First-principles data

Within DFT (PBEsol), a neutral iron antisite on the platinum site in Mn2FePt2Ni7 (Cmmm) (24-site supercell, all Δμ = 0 relative to the elemental phases) is found to have a defect formation energy of 0.87 eV.
Within PBE0, a neutral missing lithium atom in Cs2LiYI6 (Fm-3m) (cell size N_atoms = 40) is found to have a calculated largest Eg near the Fermi energy of 4.004 eV and a largest on-site spin moment of 0.071 μ_B.